Calculated properties

When Ga6AlP3As4 (R3m) ((0001) plane strained biaxially by +2%, remaining dimensions unchanged) is calculated with PBEsol, the mean distance to the closest neighbouring atom is 2.421 Å, the minimum distance from Ga to its nearest neighbors is 2.370 Å and the longest Ga–neighbour distance in the first coordination sphere is 2.468 Å.
When Hf2Si2PBr (P4mm) (in the unit cell of Hf2Si2PCl) is calculated with PBE, the mean distance to the closest neighbouring atom is 2.652 Å and the avg. NN distance at the Br site (5 neighbors) is 2.760 Å.
We ran PBE on zinc-blende BP (F-43m) (under uniaxial strain of -3% in the [110] direction, other dimensions fixed) and found that its mean distance to the closest neighbouring atom is 1.937 Å, its minimum distance from B to its nearest neighbors is 1.937 Å and its longest B–neighbour distance in the first coordination sphere is 1.961 Å.
We ran PBEsol on MoSnS4 (P-4m2) (in the unit cell of HfSnS4) and found that its mean distance to the closest neighbouring atom is 2.570 Å and its avg. NN distance at the Mo site (4 neighbors) is 2.419 Å.